Q: What does r²SCAN give for Cd3(BO3)2 (space group Pnnm)?
A: The per-axis rms displacement of Cd atoms from equilibrium at 0 K is 0.039 Å, the per-axis rms displacement of B atoms from equilibrium at 0 K is 0.053 Å and the per-axis rms displacement of O atoms from equilibrium at 0 K is 0.058 Å.

Task: estimate the r²SCAN result for F₈Mg₂Pd (space group C2/m).
Answer: per-axis rms displacement of Mg atoms from equilibrium at 0 K 0.052 Å, per-axis rms displacement of Pd atoms from equilibrium at 0 K 0.033 Å and per-axis rms displacement of F atoms from equilibrium at 0 K 0.061 Å

Q: What does r²SCAN give for N₄P₂Sn (space group Cmm2)?
A: The per-axis rms displacement of Sn atoms from equilibrium at 0 K is 0.036 Å, the per-axis rms displacement of P atoms from equilibrium at 0 K is 0.037 Å and the per-axis rms displacement of N atoms from equilibrium at 0 K is 0.052 Å.

Q: What does r²SCAN give for alpha-boron suboxide?
A: The per-axis rms displacement of B atoms from equilibrium at 0 K is 0.048 Å and the per-axis rms displacement of O atoms from equilibrium at 0 K is 0.046 Å.

Task: estimate the r²SCAN result for Bi₂FePtZr₂ (space group I4̄2d).
Answer: per-axis rms displacement of Zr atoms from equilibrium at 0 K 0.035 Å, per-axis rms displacement of Fe atoms from equilibrium at 0 K 0.040 Å, per-axis rms displacement of Pt atoms from equilibrium at 0 K 0.029 Å and per-axis rms displacement of Bi atoms from equilibrium at 0 K 0.029 Å

Q: What does r²SCAN+rVV10 give for HfTe3 (space group P21/m)?
A: The per-axis rms displacement of Hf atoms from equilibrium at 0 K is 0.033 Å and the per-axis rms displacement of Te atoms from equilibrium at 0 K is 0.039 Å.

Task: estimate the r²SCAN result for Y2Sn5 (space group Pmmn).
Answer: per-axis rms displacement of Y atoms from equilibrium at 0 K 0.040 Å and per-axis rms displacement of Sn atoms from equilibrium at 0 K 0.040 Å

Q: What does r²SCAN+U give for calcite-type iron borate?
A: The per-axis rms displacement of Fe atoms from equilibrium at 0 K is 0.038 Å, the per-axis rms displacement of B atoms from equilibrium at 0 K is 0.050 Å and the per-axis rms displacement of O atoms from equilibrium at 0 K is 0.052 Å.

Task: estimate the r²SCAN+rVV10 result for Bi₄CaMg₅ (space group P3̄m1).
Answer: per-axis rms displacement of Ca atoms from equilibrium at 0 K 0.058 Å, per-axis rms displacement of Mg atoms from equilibrium at 0 K 0.066 Å and per-axis rms displacement of Bi atoms from equilibrium at 0 K 0.038 Å

Q: What does r²SCAN+rVV10 give for SnSO₄ (stannous sulfate) (space group Pnma)?
A: The per-axis rms displacement of Sn atoms from equilibrium at 0 K is 0.046 Å, the per-axis rms displacement of S atoms from equilibrium at 0 K is 0.046 Å and the per-axis rms displacement of O atoms from equilibrium at 0 K is 0.068 Å.

Q: What does r²SCAN+U give for Mg₁₄MnO₁₆Zn (space group Pmmm)?
A: The per-axis rms displacement of Mg atoms from equilibrium at 0 K is 0.047 Å, the per-axis rms displacement of Zn atoms from equilibrium at 0 K is 0.039 Å, the per-axis rms displacement of Mn atoms from equilibrium at 0 K is 0.039 Å and the per-axis rms displacement of O atoms from equilibrium at 0 K is 0.051 Å.

Q: What does r²SCAN give for O₁₂PtSr₄Ti₃ (space group P4/m)?
A: The per-axis rms displacement of Sr atoms from equilibrium at 0 K is 0.041 Å, the per-axis rms displacement of Pt atoms from equilibrium at 0 K is 0.023 Å, the per-axis rms displacement of Ti atoms from equilibrium at 0 K is 0.039 Å and the per-axis rms displacement of O atoms from equilibrium at 0 K is 0.059 Å.

Q: What does r²SCAN give for Tl₂SiF₆ (thallium hexafluorosilicate) (space group Fm3̄m)?
A: The per-axis rms displacement of Tl atoms from equilibrium at 0 K is 0.047 Å, the per-axis rms displacement of Si atoms from equilibrium at 0 K is 0.052 Å and the per-axis rms displacement of F atoms from equilibrium at 0 K is 0.074 Å.

Task: estimate the r²SCAN result for Ga₄Mn (space group Im3̄m).
Answer: per-axis rms displacement of Mn atoms from equilibrium at 0 K 0.036 Å and per-axis rms displacement of Ga atoms from equilibrium at 0 K 0.046 Å

Q: What does r²SCAN give for Bi₂Li₈O₁₀Pd (space group C2/m)?
A: The per-axis rms displacement of Li atoms from equilibrium at 0 K is 0.089 Å, the per-axis rms displacement of Bi atoms from equilibrium at 0 K is 0.027 Å, the per-axis rms displacement of Pd atoms from equilibrium at 0 K is 0.035 Å and the per-axis rms displacement of O atoms from equilibrium at 0 K is 0.060 Å.

Task: estimate the r²SCAN result for Er₂Rh₃Si (space group R3̄m).
Answer: per-axis rms displacement of Er atoms from equilibrium at 0 K 0.035 Å, per-axis rms displacement of Rh atoms from equilibrium at 0 K 0.036 Å and per-axis rms displacement of Si atoms from equilibrium at 0 K 0.050 Å

Q: What does r²SCAN give for CoPZr (space group Pnma)?
A: The per-axis rms displacement of Zr atoms from equilibrium at 0 K is 0.032 Å, the per-axis rms displacement of Co atoms from equilibrium at 0 K is 0.039 Å and the per-axis rms displacement of P atoms from equilibrium at 0 K is 0.043 Å.

Task: estimate the r²SCAN result for InPd₂SbTi₂ (space group I4̄2d).
Answer: per-axis rms displacement of Ti atoms from equilibrium at 0 K 0.043 Å, per-axis rms displacement of Pd atoms from equilibrium at 0 K 0.035 Å, per-axis rms displacement of In atoms from equilibrium at 0 K 0.036 Å and per-axis rms displacement of Sb atoms from equilibrium at 0 K 0.034 Å

Task: estimate the r²SCAN+U result for CrNb2O6 (space group P42/mnm).
Answer: per-axis rms displacement of Cr atoms from equilibrium at 0 K 0.036 Å, per-axis rms displacement of Nb atoms from equilibrium at 0 K 0.034 Å and per-axis rms displacement of O atoms from equilibrium at 0 K 0.054 Å

Task: estimate the r²SCAN result for monoclinic scandium oxide.
Answer: per-axis rms displacement of Sc atoms from equilibrium at 0 K 0.041 Å and per-axis rms displacement of O atoms from equilibrium at 0 K 0.054 Å

Q: What does r²SCAN give for vasilite (Pd₁₆S₇)?
A: The per-axis rms displacement of Pd atoms from equilibrium at 0 K is 0.039 Å and the per-axis rms displacement of S atoms from equilibrium at 0 K is 0.049 Å.

Task: estimate the r²SCAN result for B₆Ba₃Ge₂O₁₆ (space group P1̄).
Answer: per-axis rms displacement of Ba atoms from equilibrium at 0 K 0.038 Å, per-axis rms displacement of Ge atoms from equilibrium at 0 K 0.035 Å, per-axis rms displacement of B atoms from equilibrium at 0 K 0.052 Å and per-axis rms displacement of O atoms from equilibrium at 0 K 0.058 Å

Q: What does r²SCAN+U give for LiFe2F6 (space group P42nm)?
A: The per-axis rms displacement of Li atoms from equilibrium at 0 K is 0.090 Å, the per-axis rms displacement of Fe atoms from equilibrium at 0 K is 0.042 Å and the per-axis rms displacement of F atoms from equilibrium at 0 K is 0.063 Å.

Q: What does r²SCAN give for Na₂Se₃Zr (space group C2/m)?
A: The per-axis rms displacement of Na atoms from equilibrium at 0 K is 0.074 Å, the per-axis rms displacement of Zr atoms from equilibrium at 0 K is 0.043 Å and the per-axis rms displacement of Se atoms from equilibrium at 0 K is 0.044 Å.